Calculated properties

Calculations on Cl on O's site in amorphous InGaZnO4 (cooled at 270 K/ps) with HSE06 (remark: a learned potential made the glass; not checked against measurements) yield a standard deviation over sites of the Fermi level, counted upwards from the conduction band minimum, at which the ion takes two electrons and parts into a neutral O vacancy and a distant ion (charge +1) of 0.39 eV.